Computed values

Crystal; System; Theory; Remark; Result
cyclo[C(CH(CH3)2)CHCH2C(CH3)CHCH] adsorbed on Ru(10-15); -; RPBE//rev-vdW-DF2; the same calculation in rev-vdW-DF2 missed its lab check; ΔE_form (ref. CH4(g) and H2(g)) 9.19 eV
interstitial O in amorphous InGaZnO4; at a site where it rests at charge 0 as a peroxide ion, with O bonded to Ga at 1.85 Å, In at 2.28 Å, In at 2.29 Å, and O bonded to Zn at 1.96 Å, In at 2.22 Å, Fermi level at the conduction band minimum, against ½O2; HISS; "a learned potential made the glass; not checked against measurements, and a related check on crystals missed; a single hole may be bound too weakly; one site in one model"; formation energy of the defect in the -1 charge state 0.16 eV
Mo(CO)4 adsorbate on Mo(110); -; RPBE//rev-vdW-DF2; the same calculation in rev-vdW-DF2 missed its lab check; formation energy relative to Mo(s), CH4(g), H2O(g) and H2(g) 5.83 eV